First-principles data

Calculations on the strontium yttrium scandium selenide Sr2YScSe4 in P2/m with HSE06 hybrid DFT yield a computed band gap of 0.00 eV. With HSE06 hybrid DFT, we obtain for the potassium gadolinium cobalt oxide KGdCoO3 in Cmcm a computed band gap of 2.40 eV.